Simulation summary

triclinic Co₂NiIr₂Al₅ (P1), P1-ordered by r2SCAN+rVV10 (remark: doubtful: it includes the strain energy of another functional's geometry) → energy of formation -0.74 eV per atom
Ba2ScTaO6 (P4/mmm) by DFT-r2SCAN → energy of formation -3.47 eV per atom
tetragonal UCoGa₅ (P4/mmm), +1.5% (001) biaxial strain by DFT-PBEsol → density of states within about 0.2 eV of the Fermi level 0.622 states/eV per atom, energy relative to the unstrained cell 5.039 meV/atom, mean in-plane stress, positive in tension 3.215 GPa
CrB-type NbB, uniaxial strain ε = -2% along [100] by DFT (LDA) → density of states within about 0.2 eV of the Fermi level 0.244 states/eV per atom, mean Fermi velocity 6.003 10⁵ m/s